First-principles data

* bare non-crystalline HfO$_{2}$, surface Hf atom (bonded to 6 O; 1.3 Å below the surface's top heavy atom; one of 2 alike): PBEsol ΔSCF on r2SCAN+rVV10 geometries (remark: its lab check passed, but had no case like this; one small patch, and a learned potential made the glass; less sure for a transition metal in a compound) Hf 4f7/2 BE shift from the substrate signal -0.39 eV